Compound, Space group, Theory, Electron effective mass m* [m0]
LiZnPO4, "I-4, no. 82", PBEsol, 0.53